Calculated properties

crystal	symmetry	case	functional	remark	result
an As dangling bond (backed by one As, one Ga and one In) near the interface of Al2O3 on As-terminated In0.5Ga0.5As(001)	-	0.9 Å into the In0.5Ga0.5As from interface 1, the upper As-terminated (001) face of In0.5Ga0.5As against Al2O3	TASK	one site in one model; the carrier is trapped on other atoms nearby; the same calculation in HSE06 failed its lab check on Si and SiC	(0/-1) charge transition level above the VBM of In0.5Ga0.5As 0.04 eV
MgO	Fm-3m	Zr on Mg's site, in its lowest form at each charge	hybrid DFT (HSE06)	the supercell may bias an open shell's anisotropy; not checked against measurements	minimum dE_f/dε over defect orientations for biaxial tensile strain in the (001) plane, q = +1, EF at the VBM -164 meV/%; maximum dE_f/dε over defect orientations for biaxial tensile strain in the (001) plane, q = +1, EF at the VBM -116 meV/%; minimum ∂E_form/∂ε over orientations, uniaxial tension along [110] with lateral relaxation, charge state +1, Fermi level at Ev -78 meV/%; upper limit over orientations of the formation energy vs. tensile strain slope, uniaxial stress along [110], charge +1, Fermi energy at the valence band edge -55 meV/%
underdense amorphous InGaZnO4 of density 5.53 g/cm³	-	O atom (bonded to 1 In, 1 Ga and 2 Zn; 3.34 Å from the defect) at interstitial H (charge +1; as a hydroxyl; nearest metals In at 2.6 Å, In at 2.6 Å, Ga at 2.8 Å, Zn at 3.1 Å and In at 3.1 Å)	HSE06 on r2SCAN geometries	such values missed their lab check; a learned potential made the glass; includes a lasting rearrangement of the glass	electric quadrupole coupling constant C_Q of the O-17 nucleus 1.40 MHz
the reaction SiH3I* → SiH3* + I* on Si-terminated C54-TiSi2(111)	-	-	harmonic transition-state theory on rev-vdW-DF2	this method missed its lab check on barriers; a pose with a barely broken bond is lower; it probably has a faster way to split	log₁₀ of the forward rate constant kf (s⁻¹) at 200 °C 9.7; log₁₀ of the forward rate constant kf (s⁻¹) at 300 °C 10.1; log₁₀ of the forward rate constant kf (s⁻¹) at 400 °C 10.4
oxygen vacancy in amorphous Ga–Zn–O (Ga:Zn = 1:1)	-	realization no. 3 of the 162-atom cell	r2SCAN + transition-state theory	a learned potential made the glass; not checked against measurements	Arrhenius activation energy of the defect diffusivity (q = +2, 100–400 °C) 1.49 eV; log10 of the Arrhenius prefactor of the diffusivity in cm²/s for charge +2 between 100 and 400 °C -0.1
amorphous In-Ga-Zn-O (In:Ga:Zn = 3:1:2)	-	Ga atom (bonded to 4 O; 3.16 Å from the defect) at interstitial H (charge +1; as a hydroxyl; nearest metals Zn at 2.4 Å, In at 2.5 Å, In at 2.7 Å, Ga at 3.0 Å and In at 3.0 Å)	LAK on r2SCAN geometries	such values missed their lab check; a learned potential made the glass	⁷¹Ga quadrupole coupling constant (C_Q) -16.1 MHz
added chlorine atom in amorphous Ta2N	-	in one cell, at the highest saddle of the easiest endless path, with nearby atoms Ta 2.33, Ta 2.45, Ta 2.54, N 2.55, N 2.59, Ta 2.77, Ta 2.79 Å away, without zero-point energy	DFT (r2SCAN)	not checked against measurements; the glass itself settled at a site, which makes this unsure; a saddle's energy may be too low, if the glass itself settled; a most stable site has a host atom moved to another place, and a lower one may have been missed; an unconverged hop may be higher; for H in metallic glasses such barriers are mostly above the measured ones; a learned potential made the glass	activation energy for diffusion 3.81 eV
CH3CHC adsorbate on the Si termination of TiSi(210) (axis convention b < c < a)	-	-	r2SCAN+rVV10//rev-vdW-DF2	the same calculation in rev-vdW-DF2 missed its lab check	formation energy relative to CH4(g) and H2(g) 3.06 eV
monoclinic hafnia	No. 14	Au incorporated on the Hf sublattice, q = -1	DFT (r2SCAN)	such values missed their lab check, which had only other elements	Hf 4f XPS binding energy shift from the pristine host (initial-state approximation, one atom 3.0 Å away from the defect center) 0.01 eV; Hf 4f XPS binding energy shift from the pristine host (initial-state approximation, one atom 3.2 Å away from the defect center) -0.05 eV; Hf 4f XPS binding energy shift from the pristine host (initial-state approximation, one atom 3.5 Å away from the defect center) -0.39 eV; Hf 4f EB(defective) − EB(pristine), initial state only, single atom, 3rd highest value of 3 kinds of site at 3.6 Å from the defect centre -0.32 eV; Hf 4f BE shift vs. defect-free bulk in the initial-state approximation (single atom 3.6 Å from the defect centre, 2nd highest in value of 3 environments at this distance) -0.26 eV; initial-state Hf 4f BE shift vs. pristine bulk (one atom at 3.6 Å from the defect center, highest-valued of 3 distinct environments there) -0.16 eV
Si0.5Ge0.5(001)-(2×1) at the Si in-plane lattice parameter (ε = −2.0%), otherwise clean	-	reaction CH2* → CH* + H* (decomposition of an adsorbed fragment; the group's H moves to a surface Si atom that is two bonds from its site) bridging the two atoms of one dimer (Si and Si), periodic surface cell, 2.36 nm²	r2SCAN+rVV10	one random arrangement of the alloy	r(H-Si), bond formed, in the product geometry 1.50 Å
amorphous Al2O3 with 7.2 OH per nm²	-	F atom (bonded to Al of the surface) of intact adsorbed SF4, coverage 0.90 per nm²	r2SCAN on r2SCAN+rVV10 geometries	one small patch, and a learned potential made the glass; the surface is metastable, as it has a lower form; partly dissociated, with a bond stretched by over 18%; at best metastable, as a reacted form is lower	ground-state q_Bader(F) -0.76 e; atoms-in-molecules (AIM) charge on F with the core vacancy present and its charge counted -0.02 e; adsorbate Bader electron gain in the core-hole state (overstates charge transfer) 0.18
molecule of O2 occupying an interstice of the amorphous In2O3 network	-	void-adjacent site where it sits as triplet O2 in charge state 0, one O not bonded to any metal, the other bonded to In at 2.54 Å	HISS	a learned potential made the glass; not checked against measurements, and a related check on crystals missed; one site in one model	effective U of the defect 0.61 eV